amorphous HfO2 with 6.7 OH per nm², reaction O-H* + Hf(NMe2)4 → O-Hf(NMe2)3* + HNMe2 (Hf(NMe2)4 = tetrakis(dimethylamido)hafnium) at a full inhibitor layer of 1,2-ethanedithiol (bound by ethanedithiol + OH* → C2H5S2* + H2O; 3.3 per nm²), 1.19 nm² cell
functional: ωB97M-V//r2SCAN+rVV10
remark: not checked against measurements; a surface atom is drawn up, over an unknown barrier; one patch of a glass that a learned potential made
reaction energy to the adsorbed products, relative to the separated reactants: -1.16 eV
reaction energy including product desorption, relative to the separated reactants: -0.35 eV